## SiO2 on (001)-oriented Si, Si atom (bonded to 3 O at 1.60 to 1.62 Å and 1 Sb at 2.63 Å; bonded to the added Sb; 0.1 Å into the Si from the interface) at a Si dangling bond (backed by three Si, a model of the Pb1 centre) with Sb in place of the Si (charge 0; 0.3 Å into the Si from the interface) in a stack
HSE06 ΔSCF results
remark: atoms' shifts narrowly missed their lab check; one small model of the interface; the frozen core made Si's shifts 12% too large in test molecules
Si 2p binding energy minus its mean over interior atoms of the silicon without the defect: 2.27 eV

## added hydrogen atom in amorphous W64B20N16, gas-phase H2 in equilibrium with the half-filled most stable site, ideal-gas approximation, mean over simulation cells
RPBE on rescaled r2SCAN geometries results
remark: not checked against measurements; a learned potential made the glass
decadic logarithm of the 25 °C gas pressure in bars: 11.0
decadic logarithm of the 100 °C gas pressure in bars: 10.1
decadic logarithm of the 400 °C gas pressure in bars: 8.8

## a-HfO2 with each replaced O exchanged for 2 F, 7.5 per nm², starting from the bare surface, recoil ejection of HfF5 from the surface, outward normal recoil on the HfF5 moiety as a whole, bridging ligands shared with neighbours included, surface coordination 2 Hf-F/4 F-Hf, Hf 1.82 Å down from the highest atom, 1.19 nm² surface cell, 0 K, 16.5 eV, one trajectory
r2SCAN molecular dynamics results
remark: may be off, as the trajectory didn't conserve energy well; a learned potential made the glass
HfF5 restoring force (t = 144.4 fs): 0.84 eV/Å
HfF5 restoring force (t = 170.65 fs): 0.48 eV/Å
HfF5 restoring force (t = 196.11 fs): 0.45 eV/Å
HfF5 restoring force (t = 224.36 fs): 0.45 eV/Å

## rutile titania, defect pair of a gallium-on-titanium substitution and a vacancy on the oxygen sublattice, charge +2, spin 1/2, about C1 symmetry, nucleus: O with 2 Ti at 1.90 to 2.01 Å and 1 Ga at 1.95 Å, 2.68 Å from the atom with the most spin
PBEsol on HSE06 geometries results
Fermi contact hyperfine coupling a_iso of ¹⁷O: -0.92 MHz
¹⁷O anisotropic HFCC A_aniso (A∥ = A_iso + 2A_aniso): -4.57 MHz
quadrupolar coupling constant χ of oxygen-17: -2.79 MHz
atomic spin population (Voronoi partitioning): 0.027 electrons

## non-crystalline Ga-Zn oxide of metal composition Ga:Zn = 5:1, O atom (neighbours Ga at 1.83 Å (which has 4 O), Zn at 1.91 Å (4 O), Ga at 1.91 Å (5 O)), defect-free, melt-quenched sample 3
HSE06 ΔSCF on r2SCAN geometries results
remark: not checked against measurements; a learned potential made the glass
XPS chemical shift ΔE_b of the O 1s level relative to its mean in the defect-free film: -0.31 eV

## reaction SiClN(C(CH3)(NCH3))(CH3)* → Me-amd* + SiCl* on Sc/Si-terminated ScSi(010) (axes c < a < b), Me-amd: N,N'-dimethylacetamidinate
harmonic transition-state theory on optB88-vdW//rev-vdW-DF2 results
remark: the same calculation in rev-vdW-DF2 missed its lab check on barriers; the barrier may be far too high, as the path may not begin at the reactant's lowest pose
log10(k_1/s⁻¹), forward step, T = 200 °C: 6.4
log10(k_1/s⁻¹), forward step, T = 300 °C: 7.6
log10(k_1/s⁻¹), forward step, T = 400 °C: 8.5

## initially bare TiN(100), then modified (added F: 8.4 per nm²), recoil ejection of TiF from the surface, kick along the outward normal to the group TiF as a whole, which has 5 Ti-N bonds to the surface and whose Ti lies 1.77 Å below the highest atom, 0.71 nm² cell at 0 K
r2SCAN results
remark: not checked against measurements
ΔE for removal of neutral TiF to infinity (all atoms frozen): 8.25 eV

## clean (-111)-oriented monoclinic ZrO2 surface, Cl atom (bonded to Si, and to Zr of the surface; one of 2 alike) of intact adsorbed SiCl4, adsorption density 0.75 nm⁻²
PBEsol ΔSCF on r2SCAN+rVV10 geometries results
remark: not checked against measurements; at best metastable, as a reacted form is lower
chemical shift ΔE_b of the chlorine 2p3/2 binding energy relative to chlorine bonded to silicon in SiCl4 vapour: -2.42 eV